formula & space group & case & functional & remark & result \\
\hline
monoclinic hafnia & P2$_1$/c & S$_\text{O}$–Y$_\text{Hf}$ complex, charge +3, on the O site with 3 Hf at 2.04 to 2.14 Å, atom: Y with 6 O at 2.11 to 2.29 Å and 1 S at 3.09 Å, part of the defect & r2SCAN ΔSCF & such values missed their lab check, which had only other elements & core-level Y 3d binding-energy shift (relative to Y on Hf's site at charge -1) 1.37 eV; initial-state part of the Y 3d shift (relative to Y on Hf's site at charge -1) 1.40 eV; final-state (screening) part of the Y 3d shift (relative to Y on Hf's site at charge -1) -0.03 eV \\
cubic yttria & - & Ge$_\text{Y}$–N$_\text{O}$ complex, charge -2, on the Y site with 6 O at 2.28 Å, atom: Y with 5 O at 2.18 to 2.38 Å and 1 N at 2.36 Å, 2.4 Å from the defect & HSE06 ΔSCF on r2SCAN geometries & such values missed their lab check, which had only other elements & core-level Y 3d binding-energy shift (relative to the same site in the perfect crystal) -0.96 eV; core-level Y 3d binding-energy shift (relative to the mean over Y's sites in the perfect crystal) -0.98 eV \\
hexagonal lanthana & P-3m1 & Al$_\text{La}$–Y$_\text{La}$ complex, charge 0, atom: Y with 7 O at 2.20 to 2.77 Å and 1 Al at 3.22 Å, part of the defect & PBEsol ΔSCF on r2SCAN geometries & such values missed their lab check, which had only other elements & core-level Y 3d binding-energy shift (relative to Y on La's site at charge 0) 0.03 eV \\
tetragonal HfSiO$_4$ (hafnium orthosilicate) & I4$_1$/amd & P$_\text{Si}$–Y$_\text{Hf}$ complex, charge 0, atom: Y with 8 O at 2.22 to 2.43 Å, part of the defect & HSE06 ΔSCF on r2SCAN geometries & such values missed their lab check, which had only other elements & core-level Y 3d binding-energy shift (relative to Y on Hf's site at charge -1) 0.49 eV \\
HfZrO$_4$ (HZO) & Pc & Ti$_\text{Hf}$–Y$_\text{Zr}$ complex, polar orthorhombic phase, Hf and Zr in alternate (001) planes, charge -1, atom: Y with 8 O at 2.18 to 3.04 Å, part of the defect & PBEsol ΔSCF on r2SCAN geometries & such values missed their lab check, which had only other elements & core-level Y 3d binding-energy shift (relative to Y on Hf's site at charge -1) 0.13 eV \\
AlN (aluminum nitride) & - & Y$_\text{Al}$–H$_\text{i}$ complex, charge +1, atom: Y with 5 N at 2.15 to 2.88 Å, part of the defect & HSE06 ΔSCF on r2SCAN geometries & such values missed their lab check, which had only other elements & core-level Y 3d binding-energy shift (relative to Y on Al's site at charge 0) 1.11 eV \\
α-aluminum oxide & - & Mg$_\text{Al}$–Y$_\text{Al}$ complex, charge -1, atom: Y with 6 O at 2.04 to 2.31 Å, part of the defect & r2SCAN ΔSCF & such values missed their lab check, which had only other elements & core-level Y 3d binding-energy shift (relative to Y on Al's site at charge 0) -0.53 eV; initial-state part of the Y 3d shift (relative to Y on Al's site at charge 0) -0.55 eV; final-state (screening) part of the Y 3d shift (relative to Y on Al's site at charge 0) 0.02 eV \\